Simulation summary

At the vdW-DF2 level, HCOOH on O-precovered W(110) (half monolayer, threefold hollows, 2×1 periodicity) (coverage 0.88 per nm², intact) (remark: at best metastable, as a reacted form is lower in r2SCAN+rVV10) shows a minimum C-W distance between adsorbate C and surface W of 2.23 angstrom.